First-principles data

According to r²SCAN on HSE06 geometries, the O-Ti pair (O_i–Ti_Hf) in m-hafnium oxide (charge +1, spin 1/2, about C1 symmetry, nucleus: Ti with 7 O at 1.88 to 2.28 Å, part of the defect, 2.96 Å from the atom with the most spin) (remark: not checked against measurements) has an e²qQ/h of ⁴⁷Ti of 10.7 MHz. According to LAK on r²SCAN geometries, tin-doped InAlP2 (P-4m2) containing 6.8×10²⁰ cm⁻³ of substitutional Sn_In (6.25% of that sublattice) (ordered alloy supercell, periodic charge-neutral doping, pristine r2SCAN lattice constants, SOC not included) (remark: not checked against measurements; its carriers are neither clearly free nor bound) has a total magnetization per dopant atom of 0.92 μ_B, a local magnetic moment of Sn of 0.14 μ_B and a spin moment on the atoms adjacent to Sn of 0.25 μ_B. According to r²SCAN+rVV10, a Si dangling bond back-bonded to three Si atoms near the HfSiO4/Si(001) interface (0.5 Å into the Si from interface 2, the lower (001) face of Si against HfSiO4, total charge 0, reaction: Si• + H2O → Si-OH + H) (remark: one path at one site in one model; the released atom ends up bonded, not free; an end point may not be fully relaxed; the path dips below its start; not checked against measurements) has an energy change from the isolated neutral dangling bond and gaseous H2O to the initial state of -0.44 eV. At the TASK level, interstitially incorporated C close to where the SiO2 film meets the 4H-SiC(11-20) substrate (in a-SiO2, 4.6 Å from interface 2, bonded to 1 O + 1 Si for q = +2 and 1 O + 2 Si for q = -2) (remark: one site in one model; one charge is only metastable; not converged with the cell's size; the same calculation in HSE06 missed its lab check) shows an ε(-1/-2) − E_VBM, 4H-SiC of 3.28 eV. According to DFT-HSE06, a Ru substitutional on Zr (RuZr) in monoclinic zirconia (No. 14) (charge -1, spin 1/2, about C1 symmetry, nucleus: Zr with 7 O at 2.05 to 2.29 Å, 3.33 Å from the atom with the most spin) (remark: hardly checked against measurements for such a metal; the isotropic part is numerically unsure by about 3 MHz; the isotropic part lacks core polarization) has an isotropic component of the ⁹¹Zr hyperfine tensor of -8.04 MHz. At the r²SCAN+rVV10 level, HBr adsorbed on the clean α-Al2O3(1-102) surface (associative (non-dissociative) adsorption at 0.82 nm⁻²) (remark: not checked against measurements; at best metastable, as a reacted form is lower in r2SCAN+rVV10) shows an adsorption energy, negative when adsorption is favourable of -0.59 eV. At the optB88-vdW//rev-vdW-DF2 level, the reaction Co(iPr-dad)2* → Co(CH3CH(CH3)NCHCNCH(CH3)CH3)(iPr-dad)* + H* on Co/Si-terminated CoSi(100) precovered with 10.2 H per nm² (1.56 nm² cell, iPr-dad: 1,4-diisopropyl-1,4-diazabutadiene) (remark: the same calculation in rev-vdW-DF2 missed its lab check on clean surfaces' barriers; any barrier to entering the layer is left out) shows a transition-state energy relative to the gas-phase reactant of 0.11 eV. According to r²SCAN molecular dynamics, one impact of a neutral 25 eV Ar atom on initially bare TiN(100), after adding 8.4 Cl per nm² (θ_in = 0°, aimed 0.1 Å from the topmost atom, here Cl, along a line 0.10 Å from Cl 2.2 Å above the top and 0.10 Å from Ti in the top level, surface at 0 K, depth below the host's top atom, negative if above) (remark: one trajectory, not a mean) has a change in potential energy ΔU at t = 1.2 fs of -0.02 eV, a change in potential energy ΔU at t = 7.1 fs of 0.07 eV, a change in potential energy ΔU at t = 13.1 fs of 1.15 eV, a change in potential energy ΔU at t = 19.4 fs of 7.14 eV, a change in potential energy ΔU at t = 26.1 fs of 13.63 eV and a change in potential energy ΔU at t = 35.5 fs of 13.48 eV. At the HSE06-D3(BJ)//r²SCAN+rVV10 level, the etch step (*O)3Si(CH3) + Cl(g) → (*O)3Si(CH2•) + HCl(g) (Cl• taking H) on α-cristobalite SiO2(101) with 4.9 single silanols per nm² (1.63 nm² cell) (remark: not checked against measurements; without the halogen atom's spin-orbit coupling) shows an adsorption energy of the pre-reaction complex (negative if exothermic) of -0.27 eV and an overall reaction energy (isolated reactants to isolated products) of 0.05 eV. At the RPBE on r²SCAN geometries level, Y migration by the vacancy mechanism in RuSi (Pm-3m) (on Ru's site, paired with a vacancy of Ru) (remark: not checked against measurements; may not be converged with the cell's size; the host rearranges differently round the pair and the lone vacancy) shows a solute–vacancy binding energy (positive = attractive) of 0.49 eV. According to DD-r²SCAN, Ta on Hf's site next to interstitial H in HfZrO4 (Pc) (net spin 1 μB at charge -1 and 0 μB at charge -2, in a metastable form at charge -2) (remark: a lower electronic state was found; the host also self-traps holes; such values missed their lab check) has an emission linewidth at 0 K for hole capture by the -2 charge state of 0.49 eV. According to harmonic transition-state theory on RPBE//rev-vdW-DF2, the reaction SiH3CH3* → CH3* + SiH3* on Ni/Si-terminated NiSi(111) precovered with 1.9 Me-amd per nm² (1.54 nm² cell, Me-amd: N,N'-dimethylacetamidinate) (remark: the barrier may be too high, as the path starts above the reactants' lowest state; the layer rearranges into a higher form than its reference, and a lower one may exist; the search may have missed a lower arrangement of the layer; only an estimate, as no saddle converged; the reactant is unbound in this method, so this means little) has a base-10 logarithm of the forward reaction rate constant in s⁻¹ at 200 °C of -6.1, a base-10 logarithm of the forward reaction rate constant in s⁻¹ at 300 °C of -3.1 and a base-10 logarithm of the forward reaction rate constant in s⁻¹ at 400 °C of -1.0. According to DD-RSH-CAM, Cr on Mg's site in MgZnO2 (Pmc21) (an ordered alloy) (remark: this method missed its lab check on levels) has an emission linewidth at 300 K for electron capture by the +2 charge state of 0.93 eV. According to DFT-PBEsol, the band of the C-H stretch of CH3 bonded to N (mixed with the symmetric C-H stretch of CH3 bonded to N; the lower in wavenumber of 2 such; one mode per cell) at the reacting site before the step N-Hf(NH2)(NMe2)2* + NH3 → N-Hf(NH2)2(NMe2)* + HNMe2 (earlier: Hf(NMe2)4 binds at N-H and loses NMe2 as HNMe2, then NH3 replaces the grafted group's NMe2 with NH2, releasing HNMe2) on β-Si3N4(0001) with 6.0 NH2/nm² and 6.0 NH/nm² (cell covering 1.5 square nanometres) has an average bond length for the stretching mode of 1.116 Å. At the LAK on r²SCAN geometries level, an O atom (bonded to 3 In; 2.74 Å from the defect) at an O vacancy (charge +2; the missing O was bonded to 2 In and 2 Ga; nearest metals Ga at 2.0 Å, Ga at 2.1 Å, In at 2.4 Å, In at 2.5 Å and Ga at 3.2 Å) in indium gallium oxide (amorphous, 1 In per 1 Ga) (remark: such values missed their lab check; a learned potential made the glass) shows a ¹⁷O NMR quadrupolar coupling parameter C_Q of 3.97 MHz. According to harmonic transition-state theory on optB88-vdW//rev-vdW-DF2, bond scission CH3CH(CH3)OH* → CH3CH(CH3)O* + H* on Mo(110) bearing 1.1 coadsorbed toluene per nm² (1.75 nm² of surface per periodic cell) (remark: the same calculation in rev-vdW-DF2 missed its lab check on clean surfaces' barriers; any barrier to entering the layer is left out; may be too fast, as any rise to the separated fragments isn't counted) has a decadic logarithm of the reactive sticking coefficient at 300 °C in the absence of blocking by the layer of 0.0.